First-principles data

formula, symmetry, case, method, result
Y2MnTe4, Fd-3m, -, r²SCAN with spin–orbit coupling, magnetic anisotropy energy density 0.0042 MJ/m³; magnetic anisotropy energy (MAE) 0.0062 meV per magnetic atom
Cr3FeRh4, I4/mmm, -, r²SCAN, energy above the convex hull 7 meV atom⁻¹
Sc5Si3, I4/mcm, -, r²SCAN, Curie point T_c 83 K
I4/mmm Bi2O2Te(101) on P-3m1 La2O3(01-11), -, -, r²SCAN+rVV10 with HSE06 band edges, conduction band offset E_c(Bi2O2Te) − E_c(La2O3) -2.85 eV
VPd2Pt9, P4/mmm, -, r²SCAN, mean spins by Hirshfeld partitioning (V) 1.36 μB
Y6IrAg5, Cmmm, 193Ir Mössbauer effect, r²SCAN, Ir quadrupole splitting -0.48 mm/s; EFG V_zz (Ir) -3.13 ×10²¹ V/m²; asymmetry parameter of the electric field gradient at Ir 0.07
LaIrPtP2, P4/nmm, -, r²SCAN, EFG V_zz (Ir) -5.74 ×10²¹ V/m²; asymmetry parameter of the electric field gradient at Ir 0.00
NiPd6Cu5, Cmmm, -, r²SCAN, number of electrons in occupied 3d states per Ni atom 8.5; mean energy of the filled nickel 3d states measured from the Fermi level -2.52 eV; number of electrons in occupied 4d states per Pd atom 9.5; mean energy of the filled palladium 4d states measured from the Fermi level -2.61 eV; number of electrons in occupied 3d states per Cu atom 9.8; mean energy of the filled copper 3d states measured from the Fermi level -2.04 eV
Fe5Rh4Ir, P4/mmm, -, r²SCAN, EFG V_zz (Ir) 0.34 ×10²¹ V/m²; asymmetry parameter of the electric field gradient at Ir 0.00; magnitude of e²qQ/h at the Ir site 6.78 MHz; highest Ir NQR frequency 3.39 MHz
Rb6I5, C2/m, -, r²SCAN+rVV10, net spin moment 0.00 μ_B/atom
Rb2CuHgBr5, Cmc21, -, r²SCAN+rVV10, EFG V_zz (Hg) -16.0 ×10²¹ V/m²; asymmetry parameter of the electric field gradient at Hg 0.40
VCo3, P63/mmc, -, B3LYP, ΔH_f 0.00 eV atom⁻¹
CaNi2(O2)(PO4)2, Fddd, -, r²SCAN+U, product of resistivity and electron mean free path along the least favourable axis 63.8 ×10⁻¹⁶ Ω m²; current spin polarization 100 %
Cr2CoIr5, Amm2, -, r²SCAN with spin–orbit coupling, magnetic anisotropy energy density 4.65 MJ/m³; magnetic anisotropy energy (MAE) 1.0 meV per magnetic atom
monoclinic WO3, P21/c, "Mo atom occupying a W lattice site, site 4e at 0.47 0.53 0.72, in the growth that favours it most", r²SCAN with HSE06 band edges, defect formation energy at the valence band maximum (q = +2) -1.29 eV; defect formation energy at the valence band maximum (q = 0) 0.05 eV; defect formation energy at the valence band maximum (q = -1) 3.26 eV; defect formation energy at the valence band maximum (q = -2) 6.46 eV
CaAu2F8, P4/mcc, -, r²SCAN, magnitude of e²qQ/h at the Au site 287 MHz; highest Au NQR frequency 144 MHz